Calculated properties

| compound | case | theory | remark | reaction energy (electronic) [eV] | reaction free energy at 200 °C with each gas at 1 bar [eV] | reaction free energy at 300 °C with each gas at 1 bar [eV] | reaction free energy at 400 °C with each gas at 1 bar [eV] |
|---|---|---|---|---|---|---|---|
| reaction MoO2Br2(g) + 3/2 HCHO(g) → Mo(s) + 3/2 CO2(g) + 2 HBr(g) + 1/2 H2O(g) | - | RPBE//rev-vdW-DF2 | this method missed its lab check, putting depositions too far uphill | 0.35 | -0.50 | -0.66 | -0.81 |
| reaction Ru(acac)2(CO)2(g) + 25 O3(g) → Ru(s) + 12 CO2(g) + 25 O2(g) + 7 H2O(g) | acac: acetylacetonate | r2SCAN+rVV10//rev-vdW-DF2 | this method missed its lab check, putting depositions too far uphill | -95.53 | -107.49 | -110.04 | -112.54 |